Simulation summary

Calculations on Pd in Fm-3m (-0.8% uniaxial strain along [111]) with r2SCAN-L yield a density of states within about 0.2 eV of the Fermi level of 2.293 states/eV per atom, a mean Fermi velocity of 2.754 10⁵ m/s, a Drude plasma energy (mean over directions) of 7.029 eV, a Drude plasma energy (in the basal plane) of 6.952 eV, a Drude plasma energy (along c) of 7.180 eV and a resistivity times mean free path, ρλ (mean over directions) of 4.533 10⁻¹⁶ Ω m². In experiments on unstrained Pd (Fm-3m), the plasma energy is 5.5 eV, the plasma energy is 5.67 eV (from infrared Drude fit, optical) and the plasma energy is 6.5 eV (crystalline, Drude fit).
Calculations on intermetallic AuCu4 in I4/mmm with PBEsol yield a density of states within about 0.2 eV of the Fermi level of 0.308 states/eV per atom.
With PBEsol+D3(BJ), we obtain for intermetallic CaCu4Tl in F-43m a density of states within about 0.2 eV of the Fermi level of 0.461 states/eV per atom.
With rMS-RPBEl, we obtain for intermetallic Rh2In3 in P-3m1 a density of states within about 0.2 eV of the Fermi level of 0.649 states/eV per atom.
With PBEsol, we obtain for MgPtPd2 in P4/mmm (+1% biaxial strain in the (001) plane) a density of states within about 0.2 eV of the Fermi level of 0.991 states/eV per atom, a mean Fermi velocity of 3.687 10⁵ m/s, an energy relative to the unstrained cell of 1.095 meV/atom and a mean in-plane stress, positive in tension of 1.157 GPa.
Calculations on intermetallic Ti4Al3 in I4/mmm with MS0 yield a density of states within about 0.2 eV of the Fermi level of 1.020 states/eV per atom.
With r2SCAN, we obtain for intermetallic LaAgZnGa2 in I-4m2 a density of states within about 0.2 eV of the Fermi level of 0.364 states/eV per atom.
Calculations on BaLaTe2 in R-3m (+2% biaxial strain in the (0001) plane, other dimensions held) with vdW-DF-cx yield a density of states within about 0.2 eV of the Fermi level of 0.523 states/eV per atom, a mean Fermi velocity of 5.052 10⁵ m/s, an energy relative to the unstrained cell of 9.157 meV/atom and a mean in-plane stress, positive in tension of 1.871 GPa.
Calculations on intermetallic BaRh2Sn in R-3m with r2SCAN yield a density of states within about 0.2 eV of the Fermi level of 0.673 states/eV per atom and a mean Fermi velocity of 4.519 10⁵ m/s.
With LAK, we obtain for intermetallic W3Cr5 in P4/mmm (at the lattice parameters of V3Cr5) a density of states within about 0.2 eV of the Fermi level of 0.496 states/eV per atom.
With r2SCAN, we obtain for intermetallic Y2Co2Ga in Immm a density of states within about 0.2 eV of the Fermi level of 0.820 states/eV per atom.
Calculations on MnCo2Pd in P4mm with vdW-DF-cx yield a density of states within about 0.2 eV of the Fermi level of 0.804 states/eV per atom, a mean Fermi velocity of 2.895 10⁵ m/s, a spin polarisation near the Fermi level of -34.17 % and a largest spin moment on one atom of 3.377 μB.
Calculations on intermetallic BaSrCuAg in F-43m with MS-PBEl yield a density of states within about 0.2 eV of the Fermi level of 0.780 states/eV per atom and a mean Fermi velocity of 4.883 10⁵ m/s.
Calculations on Rh2Ru in Immm with PBEsol yield a density of states within about 0.2 eV of the Fermi level of 0.944 states/eV per atom, a mean Fermi velocity of 4.875 10⁵ m/s, a shear modulus (Hill average) of 200.3 GPa, a Young's modulus (Hill average) of 495.8 GPa, a Poisson's ratio (Hill average) of 0.238 and a longitudinal speed of sound in a polycrystal of 6.783 km/s.
Calculations on intermetallic BaAgBi in P-6m2 with HSE06 yield a density of states within about 0.2 eV of the Fermi level of 0.018 states/eV per atom.
With PBEsol, we obtain for intermetallic Lu2RuNi3 in R-3m (ε_biax = -1.2% in the (10-10) plane) a density of states within about 0.2 eV of the Fermi level of 0.922 states/eV per atom, an energy relative to the unstrained cell of 3.222 meV/atom and a mean in-plane stress, positive in tension of -3.056 GPa.